crystal; symmetry; case; functional; remark; result
alpha-quartz SiO₂; P3₂21; C substitutional on Si neighboring a B substitutional on Si (C(Si)–B(Si)), charge 0, C1 symmetry; HSE06 at r2SCAN's lattice; -; "d_min(C–O) at the defect 1.194 Å; average B–O bond length over 3 bonds to the defect B 1.363 Å"
Ru(0001)-(2×2) with 0.25 ML of O in hcp sites; -; "C atom (in CO; bonded to O, and to Ru of the surface) of reacted Cr(CO)6 (split into C5CrO5 (on Ru) and CO (on Ru)), coverage 0.99 per nm²"; r2SCAN+rVV10; other products may be lower; "bonded C–O distance 1.15 Å; d(C–Ru_surf) 1.89 Å; height relative to the topmost heavy atom of the surface before adsorption 0.7 Å"
clean Mo(110); -; "C atom (in C6H5CoO; bonded to O and Co, and to 3 Mo of the surface) of the adsorbed product of the step CoCp(CO)2 → Co(C5H5)(CO)* + CO*, coverage 0.89 per nm²"; r2SCAN+rVV10; the product may have lower forms; "bonded C–O distance 1.35 Å; bonded C–Co distance 1.90 Å; minimum C–Mo bond distance to the substrate 2.07 Å; d_max(C–Mo_surf) 2.28 Å; height relative to the topmost heavy atom of the surface before adsorption 1.3 Å"
HfO₂ (amorphous, 6.7 surface OH per nm²); -; "C atom (in C5H9O2; bonded to 2 O and C) of reacted tBuCOOH (split into C5H9O2 (on Hf) and H (on O)), coverage 0.84 per nm²"; r2SCAN+rVV10; "one small patch, and a learned potential made the glass; other products may be lower"; "bonded C–O distance 1.27 Å; d(C–C) 1.52 Å; height relative to the topmost heavy atom of the surface before adsorption -0.6 Å"